According to PBEsol on HSE06 geometries, hafnium on the magnesium site in MgO (magnesium oxide) (charge 0, spin 1, about C2h symmetry, nucleus: Mg with 6 O at 2.10 to 2.18 Å, 2.95 Å from the atom with the most spin, mean of 2 alike) (remark: another electronic state than HSE06's; not a gapped ground state in this method; the isotropic part lacks core polarization) has an isotropic ²⁵Mg hyperfine coupling a of -5.42 MHz and an axial ²⁵Mg hyperfine coupling b (A∥ = a + 2b) of -0.25 MHz.